| compound | system | method | remark | lower limit of log10 of the uptake-rate ratio Mo(110)/SiO2 at 150 °C | upper limit of the log10 uptake-rate ratio Mo(110)/SiO2 at 150 °C |
|---|---|---|---|---|---|
| bare Mo(110) versus amorphous SiO2 with 4.1 OH per nm² | initial uptake of dichlorobis(cyclopentadienyl)hafnium with no inhibitor, precursor at 10 Pa | transition-state theory on r2SCAN+rVV10 (no better than guessing on published processes) | this method missed its lab check on sticking probabilities; first steps on ideal surfaces, not a film's selectivity; one patch of a glass that a learned potential made; the limits are for a further step that takes 1 s or no time; the reference surface relaxed to a lower form; the slab has a lower form; this approach missed its lab check on selectivity; uptake on Mo(110) may be too high; uptake on SiO2 may be too low | 0.0 | 2.0 |